Simulation summary

## adsorbed SiF3 on Mo(321)
rev-vdW-DF2 results
shortest bond from adsorbate F to surface Mo: 2.26 Å
shortest bond from adsorbate Si to surface Mo: 2.51 Å
longest F-Si bond length within the adsorbate: 1.73 Å